r2SCAN predicts that the (11-20) surface of Sc2AsSb (R-3m) (5.9 Å film) has a density of states within about 0.2 eV of the Fermi level of 0.444 states/eV per atom.
PET-MAD-S 1.6 (machine-learned potential) gives Pd₅Al₆ (C2/m) a shear modulus (Hill average) of 62.91 GPa, a Young's modulus (Hill average) of 163.7 GPa, a Poisson's ratio (Hill average) of 0.301, a longitudinal speed of sound in a polycrystal of 5.619 km/s, a transverse speed of sound in a polycrystal of 2.998 km/s and an elastic Debye temperature of 404.6 K.
r2SCAN gives the neutral point defect V_{Nb} in Ta₂NbRh₂Co₇ (P4mm) (48-atom cell, from the pure elements) a formation energy of 4.13 eV.
r2SCAN predicts that Os substituting for Fe in V4FeGe3 (C2/c) (1 in 4) (remark: doubtful) has a density of states within about 0.4 eV of the Fermi level of 0.719 states/eV per atom and a largest spin moment on one atom of 2.657 μB.
PET-OMat-S (machine-learned potential) gives a neutral Ge-on-Ir antisite (6-fold site) in Ti4Ir7Ge6 (Im-3m) (34-atom cell, from the pure elements) a formation energy of 3.86 eV.
r2SCAN+SOC predicts that the point defect In_{Ga} (site 2 of 2) in Ti₁₂ZnGa₃ (P4/mmm) (1 in 6) (remark: doubtful: it includes the strain energy of another functional's geometry) has a substitution energy of 0.82 eV.
rVV10 gives the point defect P_{S} (next to 3 W) in WMoS₂Te₂ (P2₁/m) (1 in 8) a density of states within about 0.4 eV of the Fermi level of 0.398 states/eV per atom.
r2SCAN gives the (10-10) facet of FeAl₆Ge₂ (P-62m) (11.7 Å film) a work function of 3.90 eV.
r2SCAN predicts that the point defect Nb_{Zr} in CrTi₂ZrN₄ (P4/mmm) (1 in 4) has a density of states within about 0.4 eV of the Fermi level of 0.404 states/eV per atom, a spin polarisation near the Fermi level of 5.76 % and a largest spin moment on one atom of 2.682 μB.
r2SCAN predicts that the neutral point defect V_{Co} in CoPtNi₃Al₃ (P4mm) (32-atom cell) has a mean outward shift of the defect site's first shell of neighbours of -0.051 Å and a largest shift of a host atom of 0.074 Å.
PBEsol predicts that the point defect Fe_{Al} (site 1 of 7) in Co₃Ni₄Al₇ (P4mm) (14.3% Fe) has a density of states within about 0.4 eV of the Fermi level of 0.631 states/eV per atom, a spin polarisation near the Fermi level of -26.01 %, a net spin moment of the cell of 3.293 μB and a largest spin moment on one atom of 2.736 μB.
MACE-MPA-0 (machine-learned potential) predicts that the (100) facet of Ag₂Al₂SSe₃ (C2) (5.4 Å film) has a surface energy of 0.63 J/m².